A (100)-oriented surface of ZnLaPO (space group P4/nmm) (10.0 Å film) was studied in PBEsol, where its γ_surf equals 1.00 J/m^2.
A (001)-oriented surface of GaNb (space group I41/amd) (14.8 Å film) was studied in r2SCAN, where its γ_surf equals 2.31 J/m^2.
A (010)-oriented surface of MnZrGe (space group Pnma) (7.4 Å film) was studied in PET-OMat-S (machine-learned potential), where its γ_surf equals 1.91 J/m^2.
Within HSE12s, a (100)-oriented surface of hafnium germanate (space group I41/amd) (10.0 Å film) (remark: doubtful: it includes the strain energy of another functional's geometry) is found to have a γ_surf of 0.99 J/m^2.
Within PET-MAD-S 1.6 (machine-learned potential), the (10-10) surface of Y3CuAl5 (space group P-62m) (18.1 Å film) is found to have a γ_surf of 1.44 J/m^2.
A (100)-oriented surface of Al3Ag5 (space group C2/m) (4.6 Å film) was studied in EAM (force field), where its γ_surf equals 1.13 J/m^2.
A (100)-oriented surface of VNb2HfC4 (space group I4/mmm) (11.1 Å film) was studied in rev-vdW-DF2 (remark: doubtful: it includes the strain energy of another functional's geometry), where its γ_surf equals 1.88 J/m^2.
A (10-11)-oriented surface of Zn2Cu2PdTi2 (space group R-3m) (3.6 Å film) was studied in PBEsol+SOC, where its γ_surf equals 1.87 J/m^2.